Calculated properties

first intermediate in the aqueous cleavage of the Si-Si bond of Si(SiH3)2(OH)-SiH3 (a cluster model of silicon) by HF, 4 further explicit waters, etchant at 1 mol/L, associative path; at this point: adduct
functional: B3LYP-D4/C-PCM
d(Si–Si) for the bond to the leaving group: 2.352 Å
internuclear separation R(Si–F) of the new bond: 1.856 Å
angle between the newly bound group and the leaving group at the reaction center: 86 degrees

gaseous Fe(allyl), name: (allyl)iron
functional: ωB97M-V//ωB97X-D3(BJ)
remark: not checked against measurements
anion VDE: 1.08 eV

MoF5···CH3 pre-reaction complex for gas-phase abstraction leading to MoF4 + CH3F, triplet
functional: ωB97X-D3(BJ)
molar entropy at 298 K and 1 bar referenced to the isolated reactants: -124.2 J/(mol K)
bond length d_Mo–C of the additional bond between the two reacting species: 2.69 Å
Mayer bond order of the extra molybdenum–carbon bond connecting the two reactant fragments: 0.41
Hirshfeld partial charge summed over the first reactant's atoms: -0.17 e
net unpaired spin population on the atoms from the first reactant: 1.19

wurtzite AlN (P63mc), vanadium on the Al site, charge +2, no free-carrier scattering, 1e20 defects/cm³, averaged over directions
functional: PBEsol (partly with r2SCAN force constants) + T-matrix and Boltzmann transport
remark: the same calculation in r2SCAN missed its lab check on dopants that give free carriers; the defect's scattering is probably a little low
phonon thermal conductivity k_ph at room temperature for a Casimir length of 20 nm: 28.7 W/m·K
phonon thermal conductivity k_ph at room temperature for a Casimir length of 100 nm: 64.2 W/m·K
phonon thermal conductivity k_ph at room temperature for a Casimir length of 1000 nm: 122 W/m·K